DFT results

When a Zn atom (bonded to 4 O; 2.25 Å from the defect) at an O vacancy holding two H (charge +2; as one H on metal and a hydroxyl; the missing O was bonded to 2 In and 2 Zn; nearest metals Zn at 1.9 Å, In at 2.2 Å, In at 2.5 Å, Zn at 2.6 Å and Ga at 3.3 Å) in amorphous InGaZnO_x (In/Ga/Zn molar ratio 1/1/2) is calculated with HSE06 on r2SCAN geometries (remark: such values missed their lab check; a learned potential made the glass), the quadrupole coupling C_Q of ⁶⁷Zn is 22.0 MHz.

When lone calcium atom on a free-standing one-layer 1H-MoTe₂ membrane with one vacant Te column (two Te atoms missing) is calculated with RPBE on r2SCAN+rVV10 geometries (remark: the same calculation in r2SCAN+rVV10 missed its lab check), the binding energy (at its deepest site, against the free atom, positive if bound) is 2.43 eV, the energy relative to the free atom (at the transition state for passing through) is -1.24 eV, the energy relative to an adatom on the pristine sheet (at its deepest site) is -1.97 eV and the energy relative to an adatom on the pristine sheet (at the transition state for passing through) is -0.78 eV.

We ran r2SCAN on germanium on the antimony sublattice at the Sb-core 30° Shockley partial dislocation in gallium antimonide [F4̄3m] (Burgers vector 1/6⟨112⟩, line along ⟨110⟩, glide plane (111), core structure: glide set, with its core atoms paired along the line, one defect per 17.3 Å of line) (remark: this method missed its lab check in Si; includes the potential of a charged line, which depends on the cell) and found that its binding energy to the dislocation (positive if they attract, Fermi level 0.09 eV above the valence band) is 0.25 eV and its binding energy to the dislocation (positive if they attract, Fermi level 0.36 eV above the valence band) is 0.25 eV.

When W_Si at the (211) twin boundary in C11b MoSi₂ (one solute atom per 0.85 nm²) is calculated with RPBE (remark: not checked against measurements), the Rice-Wang change in the work of separation per solute atom (negative if embrittling) (solute at its most stable site on either fracture surface) is 0.42 eV.

When the reaction Ir(CH2CHCHCH2)(Cp)* + O* → Ir(cyclo[CCHCHCHCH])(CH2CHCHCH2)* + OH* on Ir(111) is calculated with harmonic transition-state theory on r2SCAN+rVV10//rev-vdW-DF2 (remark: the same calculation in rev-vdW-DF2 missed its lab check on barriers; an adsorbate's ring lies on the surface, and has nearly left its metal; a lower path, on which other bonds change too, may exist), the log10 of the backward rate constant in s⁻¹ (300 °C, per site at unit coverages) is -21.6.

When the reaction Cu(P(CH3)3)(acac)* → Cu(acac)* + P(CH3)3* on Al-terminated θ-CuAl2(001) precovered with 16.4 H per nm² (1.83 nm² cell, acac: acetylacetonate) is calculated with r2SCAN+rVV10//rev-vdW-DF2 (remark: the same calculation in rev-vdW-DF2 missed its lab check on clean surfaces' barriers; the surface itself rearranges; a bond is so stretched that an adsorbate may be little more than its pieces; the layer rearranges into a higher form than its reference, and a lower one may exist; an adsorbed state may be short-lived; it may split as it lands; the saddle has no imaginary mode on a rigid slab; may include a further rebuilding of the surface), the activation barrier from the adsorbed reactant is 1.05 eV.

We ran HSE06 band edges on the r2SCAN+rVV10 line-up on a shorted capacitor of monoclinic (P21/c) Hf₀.₅Zr₀.₅O₂ (001) between Ta-ended TaN(111) electrodes (8 cation planes thick, ordered alloy, clamped to the polar phase's lattice, twofold axis a along the polar phase's long axis, rock-salt TaN strained to fit the film, abrupt single-domain model) (remark: this method missed its lab check) and found that its electron barrier (mean of both interfaces) is 0.83 eV and its hole barrier (mean of both interfaces) is 4.63 eV.

When a surface Zn atom (bonded to 4 O; 2.5 Å below the adsorbate-free surface's top heavy atom) beside the adsorbed product of the step O-In(acac)2* + H2O → O-In(OH)(acac)* + Hacac (earlier: In(acac)3 binds at O-H and loses acac as Hacac) on amorphous InGaZnO₄ surface with OH at an areal density of 6.9 nm⁻² (coverage 0.86 per nm²) is calculated with r2SCAN ΔSCF on r2SCAN+rVV10 geometries (remark: its lab check passed, but had no case like this; one small patch, and a learned potential made the glass; the surface is metastable, as it has a lower form; the product may have lower forms), the core-level Zn 2p3/2 binding-energy shift (relative to the substrate's own line) is 0.02 eV, the initial-state part of the Zn 2p3/2 shift (relative to the substrate's own line) is -0.16 eV and the final-state (screening) part of the Zn 2p3/2 shift (relative to the substrate's own line) is 0.18 eV.

When Mg on Al's site next to Y on Al's site in wurtzite AlN [P63mc] (charge +1, spin 1, about C1 symmetry, nucleus: Al with 4 N at 1.86 to 1.90 Å, 3.31 Å from the atom with the most spin) is calculated with HSE06 (remark: the isotropic part lacks core polarization), the principal ²⁷Al hyperfine value (smallest in size) is -13.7 MHz, the principal ²⁷Al hyperfine value (middle in size) is -14.9 MHz and the principal ²⁷Al hyperfine value (largest in size) is -15.4 MHz.

When the band of the O-H stretch of weakly hydrogen-bonded OH bonded to Si (one mode per cell) at the reacting site after the step O-HfI3* + H → O-HfI2* + HI (earlier: HfI4 binds at O-H and loses I as HI) on alpha-cristobalite SiO₂ (101) surface carrying 4.9 × 10¹⁴ single silanols/cm² (1.6 nm² cell) is calculated with PBEsol (remark: not checked against measurements; the product may have lower forms), the infrared intensity (per cell, field normal to the surface) is 180 km/mol.

When an O vacancy (charge 0; 0.1 Å into the amorphous SiO2 from the SiO2/Hf0.5Zr0.5O2 interface nearest the channel's lower face; nearest its centre are Hf at 1.9 Å, Zr at 2.0 Å and O at 2.3 Å) in a stack of Hf₀.₅Zr₀.₅O₂-on-SiO₂ dielectric stack on the (001) surface of silicon is calculated with PBEsol on HSE06 geometries (remark: atoms' shifts narrowly missed their lab check; one small model of the interface), the initial-state O 1s binding-energy shift caused by the defect (one atom 2.8 Å from the defect's centre, the higher in value of 2 sorts there) is 0.12 eV, the initial-state O 1s binding-energy shift caused by the defect (one atom 3.0 Å from the defect's centre, the lower in value of 2 sorts there) is -0.04 eV, the initial-state O 1s binding-energy shift caused by the defect (one atom 3.0 Å from the defect's centre, the higher in value of 2 sorts there) is 0.04 eV, the initial-state O 1s binding-energy shift caused by the defect (one atom 3.1 Å from the defect's centre, the lower in value of 2 sorts there) is -0.01 eV, the initial-state O 1s binding-energy shift caused by the defect (one atom 3.1 Å from the defect's centre, the higher in value of 2 sorts there) is 0.08 eV and the initial-state Si 2p binding-energy shift caused by the defect (one atom 3.3 Å from the defect's centre) is -0.03 eV.

We ran r2SCAN on an O atom (bonded to 3 In and 1 Zn; 3.98 Å from the defect) at interstitial H (charge -1; as a hydroxyl; nearest metals Zn at 2.6 Å, In at 2.6 Å, In at 2.9 Å, In at 2.9 Å and In at 3.0 Å) in amorphous InGaZnO_x (In/Ga/Zn molar ratio 2/1/2) (remark: such values missed their lab check; a learned potential made the glass; it may ionize in a larger cell; metals trap two of the electrons, and in HSE06 such forms are almost never as stable as charge +1) and found that its quadrupole coupling C_Q of ¹⁷O is 3.46 MHz and its field-gradient asymmetry η is 0.42.